[DFT (r2SCAN)] 3C polytype of SiC (F-43m) with tellurium substituting for 6.25% of the carbon at a dopant density of 3.0×10²¹ cm⁻³, neutral dopants arranged periodically, fixed undoped r2SCAN cell, without spin-orbit interaction (remark: not checked against measurements): EF relative to the CB edge (undoped host, equal number of excess electrons, jellium countercharge) = 1.413 eV
[r2SCAN+rVV10] barium-doped ZrO2, antipolar orthorhombic phase (Pbca), 3.12% of cation sites doped, 1.56% of oxygen sites vacant as compensation, epitaxially strained to the (001) plane of the polar phase at 0% biaxial strain, in its own lowest-energy orientation, single Zr31BaO63 SQS (remark: not checked against measurements): pseudocubic lattice parameter, shortest axis = 5.062 Å, pseudocubic lattice parameter bpc, with apc ≤ bpc ≤ cpc = 5.103 Å, longest cell edge in the pseudocubic setting = 5.291 Å
[PW6B95-D3(BJ)//ωB97X-D3(BJ)] the product complex of the gas-phase ligand exchange Ir(acac)(cod) + SiH2Cl2 → Ir(cod)Cl + SiH2ClOC(CH3)(CHC(CH3)(O)), singlet; acac: acetylacetonate, cod: 1,5-cyclooctadiene (remark: not checked against measurements): H(298 K) − ΣH(free reactants, 298 K) = -48.5 kJ mol⁻¹
[PBEsol ΔSCF on r2SCAN+rVV10 geometries] clean hexagonal La2O3(0001), surface O atom (bonded to 4 La; 1.1 Å below the adsorbate-free surface's top heavy atom) beside reacted acetic acid (split into C2H3O2 (on La) and H (on O)), surface concentration Γ = 0.83 nm⁻² (remark: its lab check passed, but had no case like this; other products may be lower; a little less sure, as it converged slowly): O 1s BE (vs. E_vac of the adsorbate-free surface, one-point calibration to experiment) = 533.23 eV
[r2SCAN+rVV10] pseudomorphic Co overlayer on Au(110): equi-biaxial in-plane strain referenced to volume-matched fcc (110) (positive = tensile) = 17.8 %
[CCSD(T)//ωB97X-D3(BJ)] fragmentation of an isolated BCl2(OH) molecule into BCl2⁻ and OH upon electron attachment (remark: not checked against measurements): 0 K thermochemical threshold energy = 4.86 eV
[DFT-PBEsol] CoAl [Pm-3m], freestanding (110) thin film (t = 1.8 nm), 9 monolayers, 300 K, transport along [1-10] (remark: not checked against measurements): width-normalised Sharvin conductance GSh/W = 7.99 G₀/nm, ballistic conductance per unit area = 0.345 ×10¹⁵ S/m², ratio of ballistic conductance per cross-sectional area to that of the bulk = 0.790, σ/σ_bulk in the constant relaxation time approximation with τ = τ_bulk = 0.658
[rev-vdW-DF2//r2SCAN+rVV10] bare (111) face of copper, reaction Ru(EtCp)2 → C14H17Ru* + H* (by C-H scission; Ru(EtCp)2 = bis(ethylcyclopentadienyl)ruthenium) at a full inhibitor layer of 1-hexyne (bound by BuCCH → C6H9* + ½ H2; 6.1 per nm²), supercell area of 1.48 nm² (remark: not checked against measurements; a surface atom is drawn up, over an unknown barrier; from a constrained structure, not a true saddle): transition-state energy relative to the separated reactants = 4.15 eV, ETS − EIS, with the adsorbed state as initial state (IS) = 4.51 eV, increase in TS energy caused by the inhibitor, relative to the uninhibited surface, each at its best site = 3.81 eV
[r2SCAN ΔSCF on r2SCAN+rVV10 geometries] hydroxylated α-cristobalite SiO2(101) (single silanols, 4.9 OH/nm²), Mg atom (in C5H5Mg; bonded to 5 C, and to 2 O of the surface) of the adsorbed product of the step O-H* + MgCp2 → O-Mg(C5H5)* + CpH, surface concentration Γ = 0.61 nm⁻² (remark: its lab check passed, but had no case like this; its calibration, in a metal, may not carry over; the product may have lower forms): Mg 2p3/2 BE (vs. E_vac of the adsorbate-free surface, one-point calibration to experiment) = 56.48 eV
[CCSD(T)//ωB97X-D3(BJ)] gas-phase dissociative electron attachment e⁻ + GaMe2(OMe) → GaMe(OMe)⁻ + CH3 (remark: not checked against measurements): 0 K thermochemical threshold energy = 1.74 eV
[ωB97M-V//ωB97X-D3(BJ)] gas-phase electron-impact dissociative ionization BOBr + e⁻ → Br⁺ + BO + 2e⁻ (remark: not checked against measurements): 0 K thermochemical threshold energy = 16.13 eV
[r2SCAN+rVV10//rev-vdW-DF2] cyclo[CH(CH3)CH2CH2CH2CH2]* → cyclo[C(CH3)CH2CH2CH2CH2]* + H* on Rh(111) (remark: the same calculation in rev-vdW-DF2 missed its lab check; the slab's lower magnetic state isn't used): activation energy (Ea) relative to the adsorbed reactant state = 0.72 eV, ETS − E(gas-phase reactant) = -0.26 eV